Relaxed structures from a DFT study of CH3C(CH2)N adsorbed on Al-terminated NiAl(100)

They can include metastable forms and reference structures, such as a clean host or a free molecule. Learned potentials proposed many of the starting structures, and made any amorphous part.

A slab (Al48C3H5NNi36), relaxed in rev-vdW-DF2 with the first 48 atoms held:
93
Lattice="10.3862 0 0 -3.9947 9.5872 0 0 0 25" pbc="T T F"
Al 1.997 0.4 6
Al 5.992 1.198 6
Al -0.399 1.997 6
Al 3.595 2.796 6
Al 7.59 3.595 6
Al 1.198 4.394 6
Al 5.193 5.193 6
Al -1.198 5.992 6
Al 2.796 6.791 6
Al 6.791 7.59 6
Al 0.399 8.389 6
Al 4.394 9.188 6
Ni 0 0 7.44
Ni 3.995 0.799 7.44
Ni 7.989 1.598 7.44
Ni 1.598 2.397 7.44
Ni 5.593 3.196 7.44
Ni -0.799 3.995 7.44
Ni 3.196 4.794 7.44
Ni 7.19 5.593 7.44
Ni 0.799 6.392 7.44
Ni 4.794 7.19 7.44
Ni -1.598 7.989 7.44
Ni 2.397 8.788 7.44
Al 1.997 0.4 8.881
Al 5.992 1.198 8.881
Al -0.399 1.997 8.881
Al 3.595 2.796 8.881
Al 7.59 3.595 8.881
Al 1.198 4.394 8.881
Al 5.193 5.193 8.881
Al -1.198 5.992 8.881
Al 2.796 6.791 8.881
Al 6.791 7.59 8.881
Al 0.399 8.389 8.881
Al 4.394 9.188 8.881
Ni 0 0 10.321
Ni 3.995 0.799 10.321
Ni 7.989 1.598 10.321
Ni 1.598 2.397 10.321
Ni 5.593 3.196 10.321
Ni -0.799 3.995 10.321
Ni 3.196 4.794 10.321
Ni 7.19 5.593 10.321
Ni 0.799 6.392 10.321
Ni 4.794 7.19 10.321
Ni -1.598 7.989 10.321
Ni 2.397 8.788 10.321
Al -1.174 5.99 11.746
Al 2.804 6.796 11.748
Al 1.965 0.383 11.782
Al 5.989 1.234 11.773
Al -0.393 1.968 11.802
Al 3.614 2.813 11.779
Al 7.61 3.567 11.773
Al 1.205 4.382 11.783
Al 5.193 5.193 11.759
Al 6.792 7.591 11.764
Al 0.356 8.383 11.755
Al 4.386 9.22 11.781
Ni 7.233 5.562 13.14
Ni 2.321 8.827 13.15
Ni 3.947 0.781 13.188
Ni 1.657 2.396 13.241
Ni 0.871 6.408 13.19
Ni 4.793 7.199 13.172
Ni 5.662 3.29 13.3
Ni -0.804 3.93 13.295
Ni 3.218 4.835 13.312
Ni -1.695 7.96 13.346
Ni 6.356 9.498 13.348
Ni 7.978 1.62 13.375
Al -1.103 5.972 14.49
Al 1.996 0.405 14.64
Al 5.918 1.192 14.582
Al -0.34 1.948 14.635
Al 3.649 2.793 14.618
Al 1.214 4.397 14.617
Al 5.188 5.267 14.642
Al 2.791 6.872 14.618
Al 0.376 8.387 14.591
Al 4.294 9.157 14.622
Al 6.71 7.508 14.71
Al 7.627 3.616 14.767
N 6.205 6.165 16.027
H 6.15 3.563 16.815
C 7.133 4.06 16.782
C 7.047 5.514 16.806
H -2.311 7.333 17.396
H 7.815 3.625 17.523
H -1.337 5.832 17.571
C -2.347 6.266 17.653
H 7.744 6.17 18.713

A slab (Al48C3H5NNi36), relaxed in rev-vdW-DF2 with the first 48 atoms held:
93
Lattice="10.3862 0 0 -3.9947 9.5872 0 0 0 25" pbc="T T F"
Al 1.997 0.4 6
Al 5.992 1.198 6
Al -0.399 1.997 6
Al 3.595 2.796 6
Al 7.59 3.595 6
Al 1.198 4.394 6
Al 5.193 5.193 6
Al -1.198 5.992 6
Al 2.796 6.791 6
Al 6.791 7.59 6
Al 0.399 8.389 6
Al 4.394 9.188 6
Ni 0 0 7.44
Ni 3.995 0.799 7.44
Ni 7.989 1.598 7.44
Ni 1.598 2.397 7.44
Ni 5.593 3.196 7.44
Ni -0.799 3.995 7.44
Ni 3.196 4.794 7.44
Ni 7.19 5.593 7.44
Ni 0.799 6.392 7.44
Ni 4.794 7.19 7.44
Ni -1.598 7.989 7.44
Ni 2.397 8.788 7.44
Al 1.997 0.4 8.881
Al 5.992 1.198 8.881
Al -0.399 1.997 8.881
Al 3.595 2.796 8.881
Al 7.59 3.595 8.881
Al 1.198 4.394 8.881
Al 5.193 5.193 8.881
Al -1.198 5.992 8.881
Al 2.796 6.791 8.881
Al 6.791 7.59 8.881
Al 0.399 8.389 8.881
Al 4.394 9.188 8.881
Ni 0 0 10.321
Ni 3.995 0.799 10.321
Ni 7.989 1.598 10.321
Ni 1.598 2.397 10.321
Ni 5.593 3.196 10.321
Ni -0.799 3.995 10.321
Ni 3.196 4.794 10.321
Ni 7.19 5.593 10.321
Ni 0.799 6.392 10.321
Ni 4.794 7.19 10.321
Ni -1.598 7.989 10.321
Ni 2.397 8.788 10.321
Al -1.174 5.994 11.747
Al 6.78 7.593 11.737
Al 1.998 0.42 11.764
Al 6.018 1.192 11.774
Al -0.389 2.005 11.78
Al 3.581 2.821 11.784
Al 7.586 3.572 11.753
Al 1.205 4.417 11.795
Al 5.173 5.167 11.761
Al 2.783 6.79 11.8
Al 0.411 8.39 11.772
Al 4.383 9.175 11.778
Ni 4.038 0.847 13.127
Ni 7.192 5.583 13.127
Ni -0.816 4.032 13.2
Ni 4.824 7.14 13.204
Ni -1.615 7.973 13.151
Ni 6.388 9.575 13.237
Ni 8.022 1.572 13.275
Ni 1.626 2.421 13.325
Ni 5.568 3.136 13.265
Ni 3.183 4.799 13.329
Ni 2.346 8.807 13.338
Ni 0.778 6.468 13.366
Al 1.911 0.355 14.584
Al -0.413 2.035 14.623
Al 7.593 3.637 14.565
Al 1.145 4.42 14.636
Al 5.245 5.164 14.601
Al -1.265 6.02 14.613
Al 6.809 7.537 14.591
Al 4.44 9.127 14.608
Al 6.122 1.223 14.735
Al 2.84 6.813 14.653
Al 0.32 8.475 14.686
Al 3.611 2.8 14.772
N 3.45 0.279 15.613
C 3.91 1.457 16.36
C 5.412 1.344 16.6
H 5.809 2.222 17.136
H 5.632 0.442 17.21
H 2.004 1.762 17.396
C 3.081 1.675 17.62
H 3.397 2.594 18.136
H 3.215 0.825 18.316
